Compound, Space group, Method, ΔE relative to P3121 [meV per atom]
AlNO₄, No. 4, MACE-MPA-0 (machine-learned potential), -15.41